First-principles data

HSE06 run on CaRuAl2 [P4/mmm] finished: min. optical phonon freq. at Γ (imag. as negative) = 149.7 cm-1
MACE-MPA-0 (machine-learned potential) run on orthorhombic MgSiAsP [I2₁2₁2₁] finished: min. optical phonon freq. at Γ (imag. as negative) = 100.6 cm-1
PBEsol run on PdAl5 [I4/mcm] finished: min. optical phonon freq. at Γ (imag. as negative) = 116.3 cm-1, ab-plane electron-phonon resistivity at 300 K = 20.30 μΩ·cm, ρph(300 K) along c = 8.202 μΩ·cm, λ = 0.265, electron mean free path at 300 K = 14.41 nm
PET-OMat-S (machine-learned potential) run on CoPdO₂ delafossite, +0.8% biaxial strain in the (10-10) plane finished: min. optical phonon freq. at Γ (imag. as negative) = 154.2 cm-1
vdW-DF2 run on tetragonal AgRuSc₂C [P4/mmm] finished: min. optical phonon freq. at Γ (imag. as negative) = 83.25 cm-1
LDA run on ZnSe, -1.5% uniaxial strain along [001] finished: min. optical phonon freq. at Γ (imag. as negative) = 218.6 cm-1
PET-OMat-S (machine-learned potential) run on tetragonal Zr₃Sc [P4/mmm], on the lattice of YZr3 finished: min. optical phonon freq. at Γ (imag. as negative) = 74.69 cm-1
PBEsol run on orthorhombic Co₂Rh₃Ca₂B₄ [Fmmm] finished: min. optical phonon freq. at Γ (imag. as negative) = 97.55 cm-1, λ = 0.452, electron mean free path at 300 K = 6.021 nm